Computed values

We ran DFT-PBEsol on monoclinic SnSi4O9 (C2) and found that its hole mass (harmonic mean over directions) is 2.831 m_e, its shear modulus (Hill average) is 65.24 GPa, its Young's modulus (Hill average) is 166.8 GPa, its Poisson's ratio (Hill average) is 0.278 and its longitudinal speed of sound in a polycrystal is 7.284 km/s.